Relaxed structures from a DFT study of these cases, among others:
- the reaction 1/2 Br2(g) → Br(surface) on initially bare NiSi(010), in the setting Pnma, whose b is the shortest axis, after adsorbing 0.9 Br per nm²
- the reaction Br(g) → Br(surface) on initially bare NiSi(010), in the setting Pnma, whose b is the shortest axis, after adsorbing 0.9 Br per nm²
- the reaction HBr(g) → Br(surface) + 1/2 H2(g) on initially bare NiSi(010), in the setting Pnma, whose b is the shortest axis, after adsorbing 0.9 Br per nm²
- the removal of one surface atom as Ni(g) on bare NiSi(010), in the setting Pnma, whose b is the shortest axis
- the reaction 1/2 Br2(g) → Br(surface) on initially bare NiSi(010), in the setting Pnma, whose b is the shortest axis, after adsorbing 3.5 Br per nm²
- the reaction Br(g) → Br(surface) on initially bare NiSi(010), in the setting Pnma, whose b is the shortest axis, after adsorbing 3.5 Br per nm²
- the reaction HBr(g) → Br(surface) + 1/2 H2(g) on initially bare NiSi(010), in the setting Pnma, whose b is the shortest axis, after adsorbing 3.5 Br per nm²
- the removal of one surface atom as NiBr2(g) on initially bare NiSi(010), in the setting Pnma, whose b is the shortest axis, after adsorbing 3.5 Br per nm²

They can include metastable forms and reference structures, such as a clean host or a free molecule. Learned potentials proposed many of the starting structures, and made any amorphous part.

The starting surface (40 Ni and 40 Si atoms), relaxed in r2SCAN+rVV10 with the first 32 atoms held:
80
Lattice="10.1792 0 0 0 11.0949 0 0 0 26" pbc="T T F"
Si 4.181 0.468 2
Si 9.271 0.468 2
Si 1.636 2.305 2
Si 6.726 2.305 2
Ni 5.048 3.819 2
Ni 10.138 3.819 2
Ni 2.503 4.502 2
Ni 7.593 4.502 2
Si 4.181 6.016 2
Si 9.271 6.016 2
Si 1.636 7.853 2
Si 6.726 7.853 2
Ni 5.048 9.367 2
Ni 10.138 9.367 2
Ni 2.503 10.049 2
Ni 7.593 10.049 2
Ni 2.586 1.045 3.674
Ni 7.676 1.045 3.674
Ni 0.041 1.728 3.674
Ni 5.131 1.728 3.674
Si 3.453 3.242 3.674
Si 8.543 3.242 3.674
Si 0.908 5.079 3.674
Si 5.998 5.079 3.674
Ni 2.586 6.593 3.674
Ni 7.676 6.593 3.674
Ni 0.041 7.276 3.674
Ni 5.131 7.276 3.674
Si 3.453 8.79 3.674
Si 8.543 8.79 3.674
Si 0.908 10.626 3.674
Si 5.998 10.626 3.674
Si 4.18 5.851 5.196
Si 9.27 5.851 5.196
Si 1.635 8.017 5.196
Si 6.725 8.017 5.196
Si 4.164 0.571 5.425
Si 9.253 0.571 5.425
Si 1.619 2.203 5.425
Si 6.709 2.203 5.424
Ni 5.028 3.723 5.368
Ni 10.118 3.723 5.367
Ni 2.472 4.403 5.354
Ni 7.562 4.403 5.354
Ni 5.017 9.466 5.354
Ni 10.107 9.466 5.355
Ni 2.484 10.146 5.367
Ni 7.573 10.146 5.368
Ni 2.581 6.606 6.631
Ni 7.671 6.606 6.63
Ni 0.037 7.263 6.631
Ni 5.126 7.262 6.63
Si 0.878 5.157 6.909
Si 5.967 5.158 6.909
Si 3.423 8.711 6.909
Si 8.511 8.71 6.909
Si 3.487 3.319 7.163
Si 8.575 3.319 7.163
Si 6.031 10.549 7.163
Si 0.943 10.551 7.163
Ni 2.539 1.103 7.253
Ni 7.627 1.103 7.253
Ni 5.083 1.671 7.254
Ni 10.172 1.672 7.253
Ni 2.462 4.941 8.517
Ni 7.551 4.943 8.518
Ni 5.007 8.925 8.518
Ni 10.097 8.93 8.515
Si 4.126 0 8.617
Si 9.214 0.001 8.614
Si 1.58 2.773 8.616
Si 6.668 2.774 8.616
Ni 4.966 4.198 8.607
Ni 10.056 4.195 8.605
Si 4.26 6.423 8.585
Si 9.352 6.419 8.585
Si 1.714 7.447 8.585
Si 6.806 7.447 8.586
Ni 2.422 9.671 8.607
Ni 7.511 9.671 8.606

The surface at one coverage (1 Br, 40 Ni and 40 Si atoms), relaxed in r2SCAN+rVV10 with the first 32 atoms held:
81
Lattice="10.1792 0 0 0 11.0949 0 0 0 26" pbc="T T F"
Si 4.181 0.468 2
Si 9.271 0.468 2
Si 1.636 2.305 2
Si 6.726 2.305 2
Ni 5.048 3.819 2
Ni 10.138 3.819 2
Ni 2.503 4.502 2
Ni 7.593 4.502 2
Si 4.181 6.016 2
Si 9.271 6.016 2
Si 1.636 7.853 2
Si 6.726 7.853 2
Ni 5.048 9.367 2
Ni 10.138 9.367 2
Ni 2.503 10.049 2
Ni 7.593 10.049 2
Ni 2.586 1.045 3.674
Ni 7.676 1.045 3.674
Ni 0.041 1.728 3.674
Ni 5.131 1.728 3.674
Si 3.453 3.242 3.674
Si 8.543 3.242 3.674
Si 0.908 5.079 3.674
Si 5.998 5.079 3.674
Ni 2.586 6.593 3.674
Ni 7.676 6.593 3.674
Ni 0.041 7.276 3.674
Ni 5.131 7.276 3.674
Si 3.453 8.79 3.674
Si 8.543 8.79 3.674
Si 0.908 10.626 3.674
Si 5.998 10.626 3.674
Si 4.177 5.833 5.188
Si 9.268 5.842 5.185
Si 1.632 8.035 5.179
Si 6.724 8.031 5.185
Si 4.17 0.573 5.421
Si 9.262 0.582 5.438
Si 1.615 2.201 5.413
Si 6.708 2.196 5.428
Ni 5.026 3.713 5.38
Ni 10.117 3.717 5.372
Ni 2.468 4.385 5.382
Ni 7.559 4.396 5.359
Ni 5.016 9.473 5.359
Ni 10.103 9.474 5.355
Ni 2.485 10.153 5.361
Ni 7.576 10.155 5.365
Ni 2.579 6.617 6.591
Ni 7.669 6.611 6.605
Ni 0.033 7.267 6.604
Ni 5.122 7.265 6.603
Si 0.876 5.169 6.896
Si 5.965 5.167 6.899
Si 3.414 8.708 6.901
Si 8.507 8.714 6.9
Ni 2.545 1.087 7.203
Si 3.446 3.288 7.202
Si 8.601 3.305 7.164
Si 0.954 10.547 7.165
Si 6.054 10.543 7.167
Ni 7.638 1.1 7.257
Ni 0.016 1.666 7.284
Ni 5.081 1.669 7.26
Ni 7.571 4.939 8.481
Ni 2.446 4.955 8.487
Ni 5.011 8.912 8.5
Ni 10.098 8.919 8.502
Si 9.229 -0.001 8.62
Si 6.672 2.779 8.588
Ni 4.964 4.192 8.583
Ni 10.07 4.207 8.597
Si 4.252 6.418 8.552
Si 9.357 6.432 8.57
Si 1.709 7.419 8.569
Si 6.816 7.443 8.568
Ni 2.42 9.646 8.614
Ni 7.525 9.666 8.614
Si 4.121 11.072 8.577
Si 1.579 2.71 8.734
Br 1.989 2.011 10.851

The surface at one coverage (4 Br, 40 Ni and 40 Si atoms), relaxed in r2SCAN+rVV10 with the first 32 atoms held:
84
Lattice="10.1792 0 0 0 11.0949 0 0 0 26" pbc="T T F"
Si 4.181 0.468 2
Si 9.271 0.468 2
Si 1.636 2.305 2
Si 6.726 2.305 2
Ni 5.048 3.819 2
Ni 10.138 3.819 2
Ni 2.503 4.502 2
Ni 7.593 4.502 2
Si 4.181 6.016 2
Si 9.271 6.016 2
Si 1.636 7.853 2
Si 6.726 7.853 2
Ni 5.048 9.367 2
Ni 10.138 9.367 2
Ni 2.503 10.049 2
Ni 7.593 10.049 2
Ni 2.586 1.045 3.674
Ni 7.676 1.045 3.674
Ni 0.041 1.728 3.674
Ni 5.131 1.728 3.674
Si 3.453 3.242 3.674
Si 8.543 3.242 3.674
Si 0.908 5.079 3.674
Si 5.998 5.079 3.674
Ni 2.586 6.593 3.674
Ni 7.676 6.593 3.674
Ni 0.041 7.276 3.674
Ni 5.131 7.276 3.674
Si 3.453 8.79 3.674
Si 8.543 8.79 3.674
Si 0.908 10.626 3.674
Si 5.998 10.626 3.674
Si 4.169 0.241 5.15
Si 9.259 0.241 5.15
Si 1.625 2.533 5.15
Si 6.714 2.533 5.15
Ni 5.002 3.96 5.369
Ni 10.091 3.96 5.369
Ni 2.481 4.638 5.379
Ni 7.571 4.638 5.379
Ni 5.026 9.231 5.38
Ni 10.116 9.231 5.379
Ni 2.457 9.909 5.369
Ni 7.546 9.908 5.369
Si 4.169 6.156 5.455
Si 9.259 6.156 5.455
Si 1.624 7.713 5.455
Si 6.714 7.712 5.455
Ni 2.568 1.072 6.5
Ni 7.657 1.072 6.5
Ni 0.023 1.702 6.5
Ni 5.113 1.702 6.5
Si 3.421 3.152 6.868
Si 8.51 3.152 6.868
Si 0.876 10.717 6.868
Si 5.965 10.717 6.868
Si 0.92 5.027 7.207
Si 6.01 5.027 7.208
Si 3.465 8.842 7.208
Si 8.554 8.842 7.208
Ni 2.555 6.641 7.31
Ni 7.645 6.641 7.311
Ni 0.01 7.228 7.311
Ni 5.099 7.227 7.311
Ni 5.012 3.303 8.442
Ni 10.101 3.303 8.442
Ni 2.467 10.566 8.442
Ni 7.557 10.565 8.442
Si 4.262 0.925 8.501
Si 9.352 0.924 8.5
Si 6.807 1.85 8.501
Si 1.718 1.85 8.5
Ni 2.422 4.077 8.566
Ni 7.513 4.077 8.566
Ni 4.968 9.793 8.567
Ni 10.057 9.792 8.566
Si 4.129 5.546 8.724
Si 9.22 5.546 8.724
Si 1.585 8.323 8.725
Si 6.674 8.323 8.724
Br 4.554 5.659 10.929
Br 9.648 5.661 10.928
Br 2.015 8.206 10.928
Br 7.099 8.208 10.929

The surface at one coverage (8 Br, 40 Ni and 40 Si atoms), relaxed in r2SCAN+rVV10 with the first 32 atoms held:
88
Lattice="10.1792 0 0 0 11.0949 0 0 0 26" pbc="T T F"
Si 4.181 0.468 2
Si 9.271 0.468 2
Si 1.636 2.305 2
Si 6.726 2.305 2
Ni 5.048 3.819 2
Ni 10.138 3.819 2
Ni 2.503 4.502 2
Ni 7.593 4.502 2
Si 4.181 6.016 2
Si 9.271 6.016 2
Si 1.636 7.853 2
Si 6.726 7.853 2
Ni 5.048 9.367 2
Ni 10.138 9.367 2
Ni 2.503 10.049 2
Ni 7.593 10.049 2
Ni 2.586 1.045 3.674
Ni 7.676 1.045 3.674
Ni 0.041 1.728 3.674
Ni 5.131 1.728 3.674
Si 3.453 3.242 3.674
Si 8.543 3.242 3.674
Si 0.908 5.079 3.674
Si 5.998 5.079 3.674
Ni 2.586 6.593 3.674
Ni 7.676 6.593 3.674
Ni 0.041 7.276 3.674
Ni 5.131 7.276 3.674
Si 3.453 8.79 3.674
Si 8.543 8.79 3.674
Si 0.908 10.626 3.674
Si 5.998 10.626 3.674
Si 9.241 0.429 5.292
Si 1.664 2.319 5.329
Ni 5.049 3.798 5.342
Ni 2.486 4.506 5.331
Ni 7.58 4.505 5.332
Si 4.152 5.976 5.292
Si 6.754 7.867 5.329
Ni 10.139 9.346 5.342
Ni 2.491 10.053 5.332
Ni 7.575 10.053 5.331
Si 4.182 0.481 5.361
Si 6.708 2.273 5.361
Ni 10.134 3.837 5.354
Si 9.272 6.028 5.36
Si 1.619 7.82 5.361
Ni 5.045 9.384 5.354
Ni 0.012 1.734 6.852
Ni 5.101 7.282 6.851
Si 3.493 3.235 6.987
Si 8.478 3.211 6.983
Si 0.956 5.094 7.038
Si 6.008 5.101 7.007
Si 3.388 8.759 6.983
Si 8.584 8.783 6.987
Si 0.919 10.648 7.007
Si 6.045 10.641 7.038
Ni 2.611 1.055 7.058
Ni 7.666 1.067 7.105
Ni 5.149 1.696 7.133
Ni 2.577 6.615 7.106
Ni 7.7 6.602 7.058
Ni 0.06 7.244 7.133
Ni 10.058 3.806 8.41
Si 6.635 7.936 8.448
Ni 4.968 9.353 8.41
Si 9.325 0.431 8.508
Si 1.545 2.388 8.45
Ni 7.519 4.446 8.539
Si 4.235 5.978 8.508
Ni 2.429 9.993 8.54
Si 4.142 0.333 8.635
Ni 4.996 3.872 8.572
Ni 2.495 4.448 8.627
Si 9.232 5.881 8.634
Ni 10.085 9.42 8.572
Ni 7.585 9.995 8.627
Si 6.675 2.371 8.775
Si 1.585 7.918 8.775
Br 0.144 1.58 10.418
Br 5.232 7.129 10.417
Br 3.676 3.752 10.645
Br 8.765 9.297 10.645
Br 3.469 0.114 10.829
Br 8.556 5.66 10.827
Br 6.831 1.606 10.897
Br 1.74 7.152 10.897

The surface at one coverage (8 Br, 40 Ni and 40 Si atoms), relaxed in r2SCAN+rVV10 with the first 32 atoms held:
88
Lattice="10.1792 0 0 0 11.0949 0 0 0 26" pbc="T T F"
Si 4.181 0.468 2
Si 9.271 0.468 2
Si 1.636 2.305 2
Si 6.726 2.305 2
Ni 5.048 3.819 2
Ni 10.138 3.819 2
Ni 2.503 4.502 2
Ni 7.593 4.502 2
Si 4.181 6.016 2
Si 9.271 6.016 2
Si 1.636 7.853 2
Si 6.726 7.853 2
Ni 5.048 9.367 2
Ni 10.138 9.367 2
Ni 2.503 10.049 2
Ni 7.593 10.049 2
Ni 2.586 1.045 3.674
Ni 7.676 1.045 3.674
Ni 0.041 1.728 3.674
Ni 5.131 1.728 3.674
Si 3.453 3.242 3.674
Si 8.543 3.242 3.674
Si 0.908 5.079 3.674
Si 5.998 5.079 3.674
Ni 2.586 6.593 3.674
Ni 7.676 6.593 3.674
Ni 0.041 7.276 3.674
Ni 5.131 7.276 3.674
Si 3.453 8.79 3.674
Si 8.543 8.79 3.674
Si 0.908 10.626 3.674
Si 5.998 10.626 3.674
Si 4.178 0.439 5.313
Si 9.25 0.45 5.295
Si 1.671 2.333 5.324
Si 6.707 2.316 5.349
Ni 10.128 3.826 5.332
Ni 2.488 4.521 5.312
Ni 7.579 4.478 5.343
Si 4.16 5.998 5.295
Si 9.268 5.987 5.313
Si 1.618 7.863 5.349
Si 6.76 7.881 5.324
Ni 5.038 9.374 5.332
Ni 2.49 10.025 5.343
Ni 7.578 10.068 5.312
Ni 5.023 3.834 5.395
Ni 10.112 9.381 5.396
Ni 0.04 1.772 6.826
Ni 5.129 7.32 6.827
Ni 2.652 1.039 6.947
Ni 7.741 6.587 6.946
Ni 7.659 1.071 7.02
Ni 5.097 1.691 7.002
Si 3.343 3.196 7.03
Si 0.965 5.021 7.021
Si 6.027 5.168 7.017
Ni 2.569 6.618 7.02
Ni 0.007 7.238 7.003
Si 8.431 8.743 7.03
Si 6.055 10.568 7.021
Si 0.938 10.715 7.017
Si 8.547 3.26 7.076
Si 3.457 8.807 7.076
Si 9.364 0.549 8.519
Ni 4.931 3.907 8.492
Si 4.274 6.096 8.519
Ni 10.02 9.454 8.492
Ni 0.021 3.88 8.644
Ni 7.483 4.441 8.605
Ni 5.11 9.427 8.644
Ni 2.393 9.988 8.605
Si 4.105 0.362 8.672
Si 6.559 2.343 8.694
Ni 2.571 4.624 8.704
Si 9.195 5.91 8.671
Si 1.469 7.89 8.694
Ni 7.66 10.172 8.705
Si 6.204 0.303 9.892
Si 1.115 5.85 9.892
Br 9.888 2.022 10.252
Br 4.798 7.569 10.252
Br 3.692 3.574 10.53
Br 8.783 9.124 10.532
Br 2.68 0.148 10.648
Br 7.769 5.701 10.645
Br 6.162 0.284 12.115
Br 1.073 5.83 12.114

The surface at one coverage (12 Br, 40 Ni and 40 Si atoms), relaxed in r2SCAN+rVV10 with the first 32 atoms held:
92
Lattice="10.1792 0 0 0 11.0949 0 0 0 26" pbc="T T F"
Si 4.181 0.468 2
Si 9.271 0.468 2
Si 1.636 2.305 2
Si 6.726 2.305 2
Ni 5.048 3.819 2
Ni 10.138 3.819 2
Ni 2.503 4.502 2
Ni 7.593 4.502 2
Si 4.181 6.016 2
Si 9.271 6.016 2
Si 1.636 7.853 2
Si 6.726 7.853 2
Ni 5.048 9.367 2
Ni 10.138 9.367 2
Ni 2.503 10.049 2
Ni 7.593 10.049 2
Ni 2.586 1.045 3.674
Ni 7.676 1.045 3.674
Ni 0.041 1.728 3.674
Ni 5.131 1.728 3.674
Si 3.453 3.242 3.674
Si 8.543 3.242 3.674
Si 0.908 5.079 3.674
Si 5.998 5.079 3.674
Ni 2.586 6.593 3.674
Ni 7.676 6.593 3.674
Ni 0.041 7.276 3.674
Ni 5.131 7.276 3.674
Si 3.453 8.79 3.674
Si 8.543 8.79 3.674
Si 0.908 10.626 3.674
Si 5.998 10.626 3.674
Si 9.251 0.44 5.297
Si 4.142 0.476 5.349
Ni 2.482 4.506 5.325
Ni 7.567 4.476 5.321
Si 4.159 5.976 5.287
Si 9.281 5.965 5.313
Si 1.649 7.87 5.32
Si 6.727 7.895 5.298
Ni 5.016 9.392 5.322
Ni 10.132 9.369 5.342
Ni 7.57 10.064 5.342
Si 1.653 2.281 5.357
Si 6.696 2.283 5.367
Ni 5.019 3.826 5.424
Ni 10.159 3.795 5.354
Ni 2.484 10.041 5.372
Ni 7.718 6.583 6.812
Ni 5.125 7.3 6.796
Ni 0.037 1.68 6.918
Si 8.581 3.249 6.921
Ni 0.088 7.246 6.911
Si 8.505 8.656 6.93
Si 0.878 5.152 7.006
Ni 2.597 6.625 7.018
Si 0.92 10.647 7.03
Ni 7.647 1.026 7.058
Ni 2.581 1.093 7.069
Ni 5.072 1.698 7.066
Si 3.328 3.25 7.052
Si 6.05 5.141 7.079
Si 3.473 8.81 7.084
Si 5.947 10.57 7.06
Si 6.647 2.499 8.547
Si 0.62 3.223 8.476
Ni 7.692 4.503 8.493
Si 4.252 6.021 8.459
Ni 10.019 9.307 8.483
Ni 7.576 9.941 8.486
Si 4.115 0.304 8.592
Si 9.305 0.296 8.605
Ni 4.909 3.869 8.566
Si 1.522 7.854 8.625
Ni 2.375 9.977 8.636
Ni 2.407 4.593 8.676
Ni 5.002 9.337 8.704
Ni 8.83 2.342 9.043
Br 5.016 7.398 10.164
Br 8.453 8.809 10.326
Br 3.601 3.522 10.535
Br 1.457 6.602 10.544
Br 5.206 0.173 10.635
Br 8.069 5.411 10.716
Si 8.7 3.176 11.054
Br 1.503 10.882 11.084
Br 0.355 3.381 12.325
Br 7.146 2.482 12.51
Si 2.23 10.701 13.196
Br 3.442 8.887 13.37
Br 3.404 1.364 13.765
Br 0.435 10.558 14.44

The surface at one coverage (16 Br, 40 Ni and 40 Si atoms), relaxed in r2SCAN+rVV10 with the first 32 atoms held:
96
Lattice="10.1792 0 0 0 11.0949 0 0 0 26" pbc="T T F"
Si 4.181 0.468 2
Si 9.271 0.468 2
Si 1.636 2.305 2
Si 6.726 2.305 2
Ni 5.048 3.819 2
Ni 10.138 3.819 2
Ni 2.503 4.502 2
Ni 7.593 4.502 2
Si 4.181 6.016 2
Si 9.271 6.016 2
Si 1.636 7.853 2
Si 6.726 7.853 2
Ni 5.048 9.367 2
Ni 10.138 9.367 2
Ni 2.503 10.049 2
Ni 7.593 10.049 2
Ni 2.586 1.045 3.674
Ni 7.676 1.045 3.674
Ni 0.041 1.728 3.674
Ni 5.131 1.728 3.674
Si 3.453 3.242 3.674
Si 8.543 3.242 3.674
Si 0.908 5.079 3.674
Si 5.998 5.079 3.674
Ni 2.586 6.593 3.674
Ni 7.676 6.593 3.674
Ni 0.041 7.276 3.674
Ni 5.131 7.276 3.674
Si 3.453 8.79 3.674
Si 8.543 8.79 3.674
Si 0.908 10.626 3.674
Si 5.998 10.626 3.674
Si 9.236 0.471 5.332
Si 1.596 2.325 5.291
Ni 5.032 3.82 5.309
Ni 10.124 3.824 5.345
Si 4.148 6.018 5.332
Si 6.685 7.872 5.291
Ni 5.035 9.37 5.343
Ni 10.121 9.367 5.309
Si 4.213 0.473 5.361
Si 6.723 2.3 5.354
Ni 2.471 4.487 5.362
Ni 7.596 4.497 5.365
Si 9.303 6.022 5.363
Si 1.633 7.846 5.355
Ni 2.506 10.043 5.367
Ni 7.56 10.034 5.362
Ni 2.553 1.042 6.826
Ni 7.641 6.589 6.828
Ni 5.192 1.72 6.941
Ni 0.103 7.268 6.945
Ni 7.727 1.043 7.006
Si 3.467 3.189 6.975
Si 8.539 3.202 6.999
Si 5.935 5.083 6.964
Ni 2.639 6.589 7.006
Si 3.453 8.75 7
Si 8.555 8.736 6.976
Si 0.844 10.633 6.961
Ni 0.02 1.678 7.075
Si 0.86 5.145 7.056
Ni 5.109 7.223 7.078
Si 5.947 10.692 7.057
Ni 7.551 4.533 8.406
Ni 2.46 10.08 8.403
Si 1.68 2.399 8.471
Ni 4.955 3.845 8.495
Ni 10.095 3.779 8.543
Si 6.767 7.95 8.471
Ni 5.005 9.331 8.547
Ni 10.045 9.395 8.492
Ni 2.423 4.504 8.591
Ni 7.512 10.056 8.591
Si 9.223 0.359 8.702
Si 4.133 5.904 8.704
Br 6.502 2.486 9.361
Br 1.408 8.031 9.355
Br 2.696 0.868 9.873
Br 7.776 6.423 9.876
Si 1.961 4.836 10.844
Si 7.058 10.383 10.847
Br 9.682 0.799 10.897
Br 9.817 4.202 10.869
Br 4.588 6.335 10.904
Br 4.739 9.739 10.88
Br 2.798 3.21 12.178
Br 7.917 8.765 12.179
Br 6.641 2.985 12.671
Br 1.58 8.541 12.662
Si 6.903 0.777 12.827
Si 1.807 6.329 12.82
Br 5.144 0.06 13.988
Br 0.027 5.641 13.967
Br 8.661 0.561 14.175
Br 3.55 6.087 14.183

The surface at one coverage (16 Br, 40 Ni and 40 Si atoms), relaxed in r2SCAN+rVV10 with the first 32 atoms held:
96
Lattice="10.1792 0 0 0 11.0949 0 0 0 26" pbc="T T F"
Si 4.181 0.468 2
Si 9.271 0.468 2
Si 1.636 2.305 2
Si 6.726 2.305 2
Ni 5.048 3.819 2
Ni 10.138 3.819 2
Ni 2.503 4.502 2
Ni 7.593 4.502 2
Si 4.181 6.016 2
Si 9.271 6.016 2
Si 1.636 7.853 2
Si 6.726 7.853 2
Ni 5.048 9.367 2
Ni 10.138 9.367 2
Ni 2.503 10.049 2
Ni 7.593 10.049 2
Ni 2.586 1.045 3.674
Ni 7.676 1.045 3.674
Ni 0.041 1.728 3.674
Ni 5.131 1.728 3.674
Si 3.453 3.242 3.674
Si 8.543 3.242 3.674
Si 0.908 5.079 3.674
Si 5.998 5.079 3.674
Ni 2.586 6.593 3.674
Ni 7.676 6.593 3.674
Ni 0.041 7.276 3.674
Ni 5.131 7.276 3.674
Si 3.453 8.79 3.674
Si 8.543 8.79 3.674
Si 0.908 10.626 3.674
Si 5.998 10.626 3.674
Si 4.218 0.47 5.346
Si 1.602 2.32 5.282
Ni 10.102 3.831 5.309
Si 9.307 6.018 5.347
Si 6.692 7.867 5.283
Ni 5.013 9.378 5.308
Si 9.214 0.513 5.363
Si 6.71 2.296 5.378
Ni 5.024 3.808 5.372
Ni 2.485 4.513 5.359
Ni 7.597 4.479 5.387
Si 4.125 6.061 5.363
Si 1.621 7.843 5.377
Ni 10.115 9.355 5.371
Ni 2.507 10.026 5.386
Ni 7.573 10.06 5.36
Ni 2.613 1.048 6.846
Ni 7.702 6.596 6.85
Ni 0.059 1.794 6.924
Si 3.374 3.135 6.933
Si 5.921 5.21 6.894
Ni 5.149 7.343 6.925
Si 8.467 8.682 6.93
Si 0.832 10.758 6.892
Si 0.971 5.052 6.97
Si 6.058 10.6 6.97
Ni 7.657 1.156 7.078
Ni 2.57 6.704 7.078
Ni 5.149 1.632 7.194
Si 8.592 3.347 7.209
Ni 0.061 7.179 7.194
Si 3.501 8.895 7.207
Ni 4.86 3.899 8.344
Ni 9.95 9.447 8.344
Ni 0.326 3.536 8.519
Ni 5.41 9.087 8.52
Si 6.661 2.646 8.627
Ni 7.344 4.832 8.55
Si 1.571 8.193 8.629
Ni 2.253 10.38 8.55
Si 4.356 0.034 8.681
Si 9.447 5.578 8.68
Si 1.115 1.369 8.974
Ni 3.277 1.945 8.992
Br 3.238 5.403 9.045
Si 6.21 6.923 8.972
Ni 8.375 7.493 8.993
Br 8.325 10.946 9.043
Br 0.188 4.696 10.677
Br 5.279 10.245 10.678
Br 7.221 2.427 10.81
Br 2.13 7.978 10.812
Br 0.582 0.833 11.156
Br 3.688 2.873 11.228
Br 5.681 6.378 11.154
Br 8.782 8.418 11.231
Si 3.308 2.231 13.361
Si 8.398 7.773 13.363
Br 3.243 0.063 13.63
Br 8.333 5.604 13.629
Br 1.468 3.18 14.076
Br 6.555 8.72 14.075
Br 5.032 3.061 14.441
Br 10.118 8.604 14.447
